{"formula": "cotunnite-type PbBr2", "sg": "Pnma", "xc": "r2SCAN", "maximum distance from Pb to its first-shell neighbors [Å]": 3.376}
{"formula": "Sn2PbMgTe4", "sg": "P2/m", "case": "+3% (001) biaxial strain", "xc": "r2SCAN", "maximum distance from Pb to its first-shell neighbors [Å]": 3.232, "strain perpendicular to the (001) plane [%]": -2.888}